Task: estimate the r²SCAN+rVV10 result for Pb2PtCl6 (P21/c).
Answer: band centre from the valence band top (filled shells, Cl 3p) -2.92 eV

Task: estimate the r²SCAN+U+rVV10 result for Rb2TlMoBr6 (Pmmn).
Answer: band centre from the valence band top (filled shells, Mo 4d) -2.35 eV, electrons per atom (filled shells, Br 4p) 5.5 and band centre from the valence band top (filled shells, Br 4p) -1.60 eV